Computed values

Al<sub>2</sub>O<sub>3</sub>, primary Al recoil, corundum, CN = 6 (O), 190 atoms, 0 K, one run with E<sub>PKA</sub> = 39.1 eV, direction [0.57 0.43 -1 -0.31], 3° off a PKA-to-ligand vector, impact parameter b = 0.1 Å to O 1.9 Å ahead by r²SCAN molecular dynamics → time at which the potential energy reaches its maximum 67.8 fs, distance of the primary knock-on atom (PKA) from its initial position when the potential energy is highest 0.76 Å, Al–Al distance of closest approach in the simulation cell 2.26 Å, shortest Al-O interatomic distance in the supercell during the trajectory 1.14 Å, O–O distance of closest approach in the simulation cell 1.29 Å